DFT results

| compound | space group | method | result |
|---|---|---|---|
| MnSb$_{3}$ | Im$\bar{3}$, no. 204 | r²SCAN+rVV10 | elastic constant (C11) 93.1 GPa; elastic constant (C12) 16.1 GPa; elastic constant (C44) 26.1 GPa |
| AgCd2GaO4 | I-42m | r²SCAN | elastic constant (C11) 139 GPa; elastic constant (C12) 117 GPa; elastic constant (C13) 100 GPa; elastic constant (C33) 96.3 GPa; elastic constant (C44) 25.0 GPa; elastic constant (C66) 30.6 GPa |
| La2AgZn4Ga3 | P-4m2 | r²SCAN | elastic constant (C11) 144 GPa; elastic constant (C12) 30.8 GPa; elastic constant (C13) 63.2 GPa; elastic constant (C33) 116 GPa; elastic constant (C44) 50.7 GPa; elastic constant (C66) 39.8 GPa |
| Ba3Zn3Ga2 | Cmcm | r²SCAN | elastic constant (C44) 13.3 GPa; elastic constant (C55) 23.2 GPa; elastic constant (C66) 3.9 GPa |
| Ca$_{2}$AuZn$_{3}$ | Cm, no. 8 | r²SCAN | elastic constant (C46) 8.6 GPa |
| gadolinium hafnate (Gd$_{2}$Hf$_{2}$O$_{7}$) | C2/m, no. 12 | r²SCAN | elastic constant (C11) 271 GPa; elastic constant (C12) 103 GPa; elastic constant (C13) 101 GPa; elastic constant (C22) 125 GPa; elastic constant (C23) 80.9 GPa; elastic constant (C33) 158 GPa |
| Y$_{2}$Te$_{4}$SO$_{14}$ | P$\bar{1}$, no. 2 | r²SCAN | elastic constant (C44) 32.0 GPa; elastic constant (C55) 23.1 GPa; elastic constant (C66) 20.6 GPa; elastic constant (C14) 0.2 GPa; elastic constant (C15) 4.1 GPa; elastic constant (C16) 3.4 GPa |
| C8H8N18O8 | P-1 | r²SCAN+rVV10 | elastic constant (C24) 5.2 GPa; elastic constant (C25) -2.0 GPa; elastic constant (C26) -6.1 GPa; elastic constant (C34) 9.6 GPa; elastic constant (C35) 3.8 GPa; elastic constant (C36) 5.3 GPa |